First-principles data

CrB-type MnB; hybrid DFT (HSE06); calculated bandgap energy 0.00 eV [experiment: MnB (Pnma): band gap 0 eV (a metal, no gap)]
CoNi3Cu2 (P4mm), (110) surface, 3.5 Å film; DFT (r2SCAN); calculated bandgap energy 0.00 eV
NaO2Cl (C2/c); hybrid DFT (HSE06); calculated bandgap energy 4.41 eV
B2 CoAl; hybrid DFT (HSE06); calculated bandgap energy 0.00 eV [experiment: band gap 0 eV (metallic, no gap)]
RbAlO2 (I-42d); HSE12s; calculated bandgap energy 5.91 eV
LaFI2 (P63/mmc), sheet, 1 layer; rVV10; calculated bandgap energy 2.61 eV
CrTiHfN3 (P3m1), (11-20)-oriented surface, 4.6 Å film; HSE03 (remark: not the ground state); calculated bandgap energy 0.00 eV
Hg4ZnSe2Te3 (Imm2), (100)-oriented surface, 4.4 Å film; hybrid DFT (HSE06); calculated bandgap energy 1.74 eV